First-principles data

| crystal | case | method | remark | result |
|---|---|---|---|---|
| α-cristobalite SiO2(101) slab with 4.9 single Si–OH groups per square nanometer of surface | reaction O-H* + Si2Cl6 + H2O → O-Si(SiCl3)Cl2* + HCl + H2O (first ligand exchange; SiCl3 = trichlorosilyl), calculated in a cell of 1.63 square nanometers | r2SCAN+rVV10 | - | length of the newly formed Si–O bond in the product 1.60 Å |
| amorphous Si2N2O surface with 1.7 NH2/nm², 3.4 OH/nm² and 3.4 NH/nm² | etch step (*NH)2(*O)Si(OH) + H2O(g) → (*NH)2Si(OH)2 + *OH (H2O breaking the Si-O back bond), 1.18 nm² slab cell, reaction at the Si with starting bonds of 1.62 and 1.66 Å to O and 1.70 and 1.73 Å to N, of which the 1.66 Å one is cleaved | r2SCAN+rVV10 | its edge-sharing tetrahedra may be unusually reactive; one patch of a glass that a learned potential made; one site of one small amorphous model; the surface is metastable, as it has a lower form | length of the newly formed Si–O bond in the product 1.62 Å; length of the newly formed O–H bond in the product 0.99 Å |